{"formula": "Ba₂BiSbO₆", "sg": "C2/m", "case": "+1% axial strain in the [100] direction", "xc": "DFT-r2SCAN", "εs": 31.2}
{"formula": "KAuSe₂", "sg": "P4/mbm", "xc": "DFT-PBEsol", "remark": "doubtful", "εs": 11.3}
{"formula": "BaMgAsCl", "sg": "P4/nmm", "xc": "DFT-r2SCAN", "εs": 14.7}
{"formula": "pyrite-type GeN₂", "sg": "Pa3̄", "case": "P = 5 GPa", "xc": "DFT-PBEsol", "εs": 15.1}
{"formula": "Ba2SrSO6", "sg": "Fm-3m", "case": "at 1.5 GPa", "xc": "DFT-PBEsol", "εs": 16.0}
{"formula": "Ca₂BeN₂", "sg": "I4/mmm", "case": "same cell size and shape as Sr₂BeN₂", "xc": "DFT-PBEsol", "remark": "doubtful", "εs": 41.6}
{"formula": "BaCuO₄", "sg": "P1̄", "xc": "DFT-PBEsol", "remark": "doubtful", "εs": 13.1}
{"formula": "AcCuOTe", "sg": "P4/nmm", "case": "(001) biaxial strain, ε∥ = +2%, ε⊥ = 0", "xc": "DFT-r2SCAN", "εs": 19.5}
{"formula": "copper(I) tetracyanoborate", "sg": "P4̄3m", "case": "(111) biaxial strain, ε∥ = +2.4%, ε⊥ = 0", "xc": "r2SCAN+D3(BJ)", "εs": 3.2}
{"formula": "Sr₄SSe₃", "sg": "Pmmm", "xc": "r2SCAN+D3(BJ)-ATM", "εs": 10.4}
{"formula": "ZnCN2", "sg": "I-42d", "xc": "DFT-r2SCAN", "εs": 6.7}
{"formula": "RbKLi₂Se₂", "sg": "P4mm", "xc": "DFT-r2SCAN", "εs": 8.1}
{"formula": "2H-silicon carbide", "sg": "P6₃mc", "case": "-1.5% axial strain in the [0001] direction", "xc": "DFT-PBEsol", "εs": 10.6, "expt.": "unstrained SiC (phase not stated): static permittivity = 10.03"}
{"formula": "CsScS₂O₈", "sg": "P3̄m1", "xc": "DFT-r2SCAN", "εs": 6.9}
{"formula": "CsCl₂", "sg": "I4/mmm", "case": "-1% axial strain in the [100] direction", "xc": "DFT-PBEsol", "εs": 9.2}
{"formula": "GaPOS₃", "sg": "P1", "xc": "DFT-PBEsol", "εs": 7.9}
{"formula": "bismuth vanadate", "sg": "C2", "xc": "DFT-PBEsol", "εs": 17.7, "expt.": "BiVO4 (monoclinic scheelite): static permittivity = 68 (ceramic, at microwave frequency)"}
{"formula": "Cs₂SrZn₂SeS₃", "sg": "Cm", "xc": "DFT-PBEsol", "εs": 10.1}
{"formula": "zinc selenide", "sg": "R3m", "xc": "DFT-PBEsol", "remark": "doubtful", "εs": 10.2, "expt.": "ZnSe (F-43m): static permittivity = 9.2 (300 K)"}
{"formula": "MgBeSi2As4", "sg": "I-4", "xc": "DFT (LDA)", "remark": "doubtful", "εs": 12.6}
{"formula": "Ti₂PtNiGe₂", "sg": "R3m", "case": "+2% [0001] uniaxial strain, lateral dimensions fixed", "xc": "DFT-r2SCAN", "remark": "doubtful", "εs": 25.8}
{"formula": "15R-zinc sulfide", "sg": "R3m", "case": "(0001) in-plane biaxial strain of +0.8%", "xc": "DFT-r2SCAN", "εs": 8.6, "expt.": "unstrained ZnS (phase not stated): static permittivity = 8.3 (300 K)"}
{"formula": "Zn2Sn2GeO8", "sg": "C2", "xc": "DFT-r2SCAN", "εs": 11.8}
{"formula": "BaCaAg2Te2F2", "sg": "P4mm", "case": "at 2 GPa", "xc": "DFT-PBEsol", "εs": 15.2}